Computed values

| Compound | System | Theory | Remark | Result |
|---|---|---|---|---|
| clean (001) surface of silicon with 2×1 periodicity | reaction PH2C(CH3)3(g) → PHC(CH3)3* + H* (dissociative adsorption) at the two atoms of one dimer (bare Si and bare Si), 2.36 nm² cell | RPBE//r2SCAN+rVV10 | not checked against measurements | precursor-state adsorption energy before reaction (negative = bound) -0.74 eV; reaction energy from separated reactants to product -1.36 eV |
| α-quartz SiO2(0001) with 9.7 geminal silanols per nm² | etch step (*O)2Si(OH)2 + HF(g) → (*O)SiF(OH)2 + *OH (HF breaking the Si-O back bond, with a neighbouring group of the surface as the proton's relay), 1.44 nm² cell | r2SCAN+rVV10 | not checked against measurements | adsorption energy of the unreacted molecule (negative = exothermic) -0.58 eV; reaction energy relative to the separated reactants 0.43 eV; reaction energy from the separated reactants to the product, at the best site found -0.29 eV |